First-principles data

Crystal; Symmetry; observed; Method; Remark; Theoretical band gap [eV]
TlS2Cl4; No. 1; -; r2SCAN+rVV10; -; 2.53
MgRuSi; No. 107; -; HSE; -; 0.00
Cs2PtAs; No. 38; -; r2SCAN+rVV10; -; 0.00
CsInSb; No. 12; -; HSE; -; 0.58
RuIrF6; No. 149; -; HSE; -; 2.42
TaWTeSe3; No. 6; -; HSE; -; 0.47
K3Zn2O4; No. 15; -; HSE; -; 0.00
YIn3Se4; No. 166; -; HSE; -; 0.41
Ba4MnPu3O12; No. 42; -; HSE; -; 2.46
arsenic monoselenide; No. 164; AsSe (amorphous): optical gap = 2.0 eV (approximate); HSE; -; 0.06
Li3Pu3VS8; R-3m; -; HSE; -; 0.00
Rb3Pm2HoSe6; No. 12; -; r2SCAN+rVV10; 4f levels left out; 2.19